Calculations on Sr₃MgGeN₄ [Pnna] with HSE06 yield a calculated electronic band gap of 2.58 eV.
Calculations on CaSeO₄ [I4₁/a] with HSE06 yield a calculated electronic band gap of 5.78 eV.
Calculations on CdIn₂F₄ [I4/mmm] with DD-RSH-CAM with spin-orbit coupling yield a calculated electronic band gap of 4.05 eV.
With HSE06, we obtain for BaSr2V2O8 [R-3m] a calculated electronic band gap of 5.32 eV.